DFT results

formula & space group & method & mean atomic volume [A^3/atom] \\
\hline
Sc$_{6}$Mg$_{2}$O & Fm$\bar{3}$m & r²SCAN+rVV10 & 20.7 \\
LiBe$_{7}$Sn$_{8}$As$_{16}$ & I$\bar{4}$ & r²SCANh & 22.4 \\